slab model of the orthorhombic Pca21 Hf₀.₅Zr₀.₅O₂ (101) surface (free-standing, 8 cation layers), polar c axis, alternating Hf and Zr planes, under +1.5% biaxial strain, clean surfaces by r2SCAN+rVV10 (remark: not checked against measurements; it may have no barrier to the lower form; only metastable) -> average metal–oxygen bond distance for O bonded to 2 cations at the negatively poled surface 2.01 Å, average partial charge (Bader) of O with cation coordination number 2 at the negative polar surface -1.27 e, average metal–oxygen bond distance for O bonded to 3 cations at the negatively poled surface 2.10 Å, average partial charge (Bader) of O with cation coordination number 3 at the negative polar surface -1.28 e
free-standing (1̄11) slab of monoclinic (P21/c) ZrO₂ with 2 cation layers, adsorbate-free by r2SCAN+rVV10 (remark: not checked against measurements) -> mean bond distance from surface O to its 2 nearest-neighbor cations 1.98 Å, mean net Bader charge of surface O coordinated to 2 metal atoms -1.21 e, mean bond distance from surface O to its 3 nearest-neighbor cations 2.16 Å, mean net Bader charge of surface O coordinated to 3 metal atoms -1.34 e, mean bond distance from surface O to its 4 nearest-neighbor cations 2.21 Å, mean net Bader charge of surface O coordinated to 4 metal atoms -1.36 e
isolated slab with 2 metal-atom layers built from bulk antipolar Pbca HfO₂ in the (100) orientation, indexed with a = 10.0 Å, b = 5.2 Å, c = 5.0 Å, no adsorbates by r2SCAN+rVV10 (remark: not checked against measurements) -> mean bond distance from surface O to its 2 nearest-neighbor cations 1.96 Å, mean net Bader charge of surface O coordinated to 2 metal atoms -1.21 e, mean bond distance from surface O to its 4 nearest-neighbor cations 2.18 Å, mean net Bader charge of surface O coordinated to 4 metal atoms -1.34 e